Simulation summary

PbLaPSe (R3m) by DD-RSH-CAM → calculated energy gap 1.17 eV
KGaGeO4 (I-4, tetragonal) by PBEsol (remark: doubtful) → hole effective mass (harmonic mean over directions) 4.121 m₀
WAu5Pd2 (Fmmm) by MACE-MPA-0 (machine-learned potential) (remark: without LO-TO splitting) → ω_max(Γ) 166 cm⁻¹
La3Ru2Pb3 (C2/m, monoclinic) by r²SCAN+SOC → V/N 26.9 Å³ per atom
BaSiH6 (Fm-3m, cubic) by PBEsol → formation energy from the elements -0.10 eV per atom
SrMg2NiF8 (P2/m), spins up-up-down by LDA+U → largest local spin magnetic moment μ_spin 1.812 μB, relative energy E_rel (ferromagnetic start = 0) -0.196 meV per Ni atom
MnCoCl3I (P1, triclinic) by PBEsol (remark: not the ground state) → V/N 29.7 Å³ per atom
VMn2Sn (P4/mmm) by LDA (remark: doubtful: it includes the strain energy of another functional's geometry) → formation energy from the elements 0.10 eV per atom
LiSc2BiO6 (R3), R3 order with 100% unlike pairs by HSE06 → a-axis length 5.360 Å, c lattice constant 14.56 Å, calculated density 5.523 g/cm^3, nearest-neighbor distance averaged over all atoms 2.058 Å
NiAlSn (F-43m, cubic) by LDA → electronic DOS in a window of about ±0.2 eV centered on the Fermi energy 0.325 states/eV per atom, avg. Fermi velocity v_F 9.802 10⁵ m/s
Re2GaC (C2/m, monoclinic) by r²SCAN → formation energy from the elements 0.31 eV per atom
Co5GaAl4 (P4/mmm, tetragonal) by PET-OMat-S (machine-learned potential) → C44 132.6 GPa, isotropic Poisson ratio (VRH) 0.275, speed of sound (longitudinal, polycrystalline) 6.658 km s⁻¹, polycrystalline transverse sound velocity 3.707 km s⁻¹, Debye temperature from elastic constants 541.9 K
Ag2Cu5 (R-3m, rhombohedral) by PBEsol (remark: without LO-TO splitting) → ω_max(Γ) 256 cm⁻¹
CaNi3CuB (P6/mmm, hexagonal) by PBEsol → V/N 12.3 Å³ per atom
Mn2C (Pnnm, orthorhombic), uudd state by HSE06 → net magnetic moment μ 0.00 μ_B/atom
MgCdCoAs2O8 (P1, triclinic), (001) in-plane biaxial strain of +1.6% by r²SCANh → calculated energy gap 2.68 eV
Zr5MnRh4 (P4/mmm, tetragonal) by PET-OMat-S (machine-learned potential) → C44 39.23 GPa, isotropic Poisson ratio (VRH) 0.398, speed of sound (longitudinal, polycrystalline) 4.860 km s⁻¹, polycrystalline transverse sound velocity 2.002 km s⁻¹, Debye temperature from elastic constants 260.0 K
FeMoCo16 (C2/m, monoclinic) by HSE06 → electronic DOS in a window of about ±0.4 eV centered on the Fermi energy 0.318 states/eV per atom, spin polarisation in the vicinity of the Fermi level 1.49 %, largest local spin magnetic moment μ_spin 3.260 μB
ScVCr2O6 (R3, rhombohedral) by HSE06+BSE (remark: not the ground state) → binding energy of the first direct exciton 2.318 eV
Sn3SiO8 (I-42m, tetragonal) by PBEsol → conduction-band effective mass 0.17 m₀
AuAl8 (I4/mmm, tetragonal) by LDA → electronic DOS in a window of about ±0.2 eV centered on the Fermi energy 0.333 states/eV per atom
PdNiAuIn (Pmmm, orthorhombic) by rev-vdW-DF2 → electronic DOS in a window of about ±0.2 eV centered on the Fermi energy 0.266 states/eV per atom
USb2 (Pnma, orthorhombic) by PBEsol (remark: without LO-TO splitting) → ω_max(Γ) 164 cm⁻¹
CaHgAs (P6_3mc, hexagonal), lattice fixed to that of CaAuAs by r²SCAN → electronic DOS in a window of about ±0.2 eV centered on the Fermi energy 0.325 states/eV per atom